Calculated properties

Calculations on the Ba-In-Al compound BaIn3Al (space group I4mm) with r2SCAN yield a magnitude of the Al quadrupole coupling constant of 1.76 MHz and a highest-frequency Al NQR line of 0.527 MHz.
Calculations on magnesium antimonide (MgSb) (space group Pbca) with r²SCAN+rVV10 yield a magnitude of the Sb quadrupole coupling constant of 462 MHz and a highest-frequency Sb NQR line of 138 MHz.
With r2SCAN, we obtain for the Cu-In compound CuIn4 (space group P4/mmm) a magnitude of the In quadrupole coupling constant of 152 MHz and a highest-frequency In NQR line of 25.0 MHz.
With r2SCAN, we obtain for ScMg2Cu9 (space group R-3m) a magnitude of the Mg quadrupole coupling constant of 0.218 MHz and a highest-frequency Mg NQR line of 0.065 MHz.
Calculations on the Mg-Pt-Cu-Ga compound MgPt4CuGa2 (space group R-3m) with r2SCAN yield a magnitude of the Cu quadrupole coupling constant of 1.22 MHz, a highest-frequency Cu NQR line of 0.609 MHz, a gallium electric field gradient (V_zz) of 0.27 ×10²¹ V/m², an asymmetry parameter η of the Ga EFG tensor of 0.00, a magnitude of the Ga quadrupole coupling constant of 1.10 MHz and a highest-frequency Ga NQR line of 0.549 MHz.
Calculations on ScZrNi2Sb2 (space group I-42d) with r2SCAN yield a magnitude of the Zr quadrupole coupling constant of 0.772 MHz, a highest-frequency Zr NQR line of 0.232 MHz, a nickel electric field gradient (V_zz) of 1.01 ×10²¹ V/m², an asymmetry parameter η of the Ni EFG tensor of 0.98, a magnitude of the Ni quadrupole coupling constant of 3.95 MHz and a highest-frequency Ni NQR line of 2.27 MHz.
With r²SCAN+rVV10, we obtain for the Sr-Pd-Bi compound SrPdBi (space group I4_1md) a magnitude of the Pd quadrupole coupling constant of 133 MHz, a highest-frequency Pd NQR line of 40.0 MHz, a bismuth electric field gradient (V_zz) of 4.35 ×10²¹ V/m², an asymmetry parameter η of the Bi EFG tensor of 0.91, a magnitude of the Bi quadrupole coupling constant of 44.4 MHz and a highest-frequency Bi NQR line of 6.88 MHz.
With r²SCAN+U+rVV10, we obtain for potassium copper bromide (K2CuBr4) (space group P4/mmm) a magnitude of the Cu quadrupole coupling constant of 26.1 MHz, a highest-frequency Cu NQR line of 13.0 MHz, a bromine electric field gradient (V_zz) of 28.1 ×10²¹ V/m², an asymmetry parameter η of the Br EFG tensor of 0.24, a magnitude of the Br quadrupole coupling constant of 210 MHz and a highest-frequency Br NQR line of 106 MHz.
With r2SCAN, we obtain for GdAsO3 (space group P2_1/c) a magnitude of the As quadrupole coupling constant of 204 MHz and a highest-frequency As NQR line of 102 MHz.
Calculations on barium strontium tin antimonide (Ba2SrSn2Sb4) (space group C2/m) with r²SCAN+rVV10 yield a magnitude of the Sr quadrupole coupling constant of 12.2 MHz, a highest-frequency Sr NQR line of 1.87 MHz, a tin electric field gradient (V_zz) of -11.4 ×10²¹ V/m² and an asymmetry parameter η of the Sn EFG tensor of 0.51.
With r²SCAN+rVV10, we obtain for SrMgSbI (space group R-3m) a magnitude of the Mg quadrupole coupling constant of 0.136 MHz, a highest-frequency Mg NQR line of 0.041 MHz, an antimony electric field gradient (V_zz) of -0.61 ×10²¹ V/m², an asymmetry parameter η of the Sb EFG tensor of 0.00, a magnitude of the Sb quadrupole coupling constant of 8.02 MHz and a highest-frequency Sb NQR line of 2.41 MHz.
With r2SCAN, we obtain for calcium palladium platinum boride (CaPd2PtB) (space group P4mm) a magnitude of the Pd quadrupole coupling constant of 84.9 MHz, a highest-frequency Pd NQR line of 23.1 MHz, a boron electric field gradient (V_zz) of -1.00 ×10²¹ V/m², an asymmetry parameter η of the B EFG tensor of 0.00, a magnitude of the B quadrupole coupling constant of 0.983 MHz and a highest-frequency B NQR line of 0.491 MHz.